{"compound": "RbLiCl2", "space_group": "P4/nmm", "system": "+2.4% uniaxial strain along [001]", "method": "r²SCAN+D3(BJ)", "static ε_r": 7}
{"compound": "Al6PAs4Sb", "space_group": "P3m1", "method": "PET-OMat-S (machine-learned potential)", "cell volume per atom [Å³/atom]": 24}
{"compound": "Zn5S2Te3", "space_group": "Imm2", "method": "N12", "hole effective mass (harmonic mean over directions) [m_0]": 0.373}
{"compound": "Sc2GaP", "space_group": "R-3m", "method": "PET-MAD-S 1.6 (machine-learned potential)", "compression modulus [GPa]": 68}
{"compound": "Ca4SSe2Te", "space_group": "P-4m2", "method": "PBEsol", "lowest optical phonon frequency at Γ (imaginary shown as negative) [cm-1]": 39.45, "mean electronic dielectric constant ε_∞": 4.816, "orientationally averaged refractive index in the long-wavelength limit": 2.195, "Δn (n_e − n_o)": -0.035}
{"compound": "Sr4SbBiO", "space_group": "I4mm", "method": "PET-MAD-S 1.6 (machine-learned potential)", "isotropic shear modulus μ (Hill approximation) [GPa]": 27.34, "Hill-averaged Young's modulus [GPa]": 65.69, "single-crystal elastic constant C11 [GPa]": 84.13, "single-crystal elastic constant C12 [GPa]": 19.15, "single-crystal elastic constant C13 [GPa]": 18.21, "single-crystal elastic constant C33 [GPa]": 56.37}
{"compound": "Ti2Bi5O12", "space_group": "C2/m", "method": "MACE-MPA-0 (machine-learned potential)", "cell volume per atom [Å³/atom]": 15}
{"compound": "Ta2RhCo", "space_group": "P4/mmm", "method": "LDA", "cell volume per atom [Å³/atom]": 14}
{"compound": "Hg3As2Cl2", "space_group": "P-1", "method": "r²SCAN+D3(BJ)", "hole effective mass (harmonic mean over directions) [m_0]": 0.296}
{"compound": "InAl2GaP3As", "space_group": "Amm2", "method": "DD-r²SCANH", "theoretical electronic band gap [eV]": 2.3}
{"compound": "Zr4NiPd", "space_group": "P4/mmm", "method": "SevenNet-l3i5 (machine-learned potential)", "E_f [eV/atom]": -0.4}
{"compound": "Cd4SnSe5", "space_group": "I4/mmm", "system": "ε = +2% along [110], all other strain components zero", "method": "HSE06", "DOS near E_F (about ±0.2 eV) [states/eV per atom]": 0.095, "strain-induced change in total energy [meV per atom]": 3.143, "applied uniaxial stress (σ > 0 for tension) [GPa]": 2.058}